## SiC in F-43m, Zr on Si's site at the extrinsic stacking fault on (111), charge 0
PBEsol on r2SCAN geometries results
remark: not checked against measurements
segregation energy (on the site nearest the fault plane, negative if bound): -0.168 eV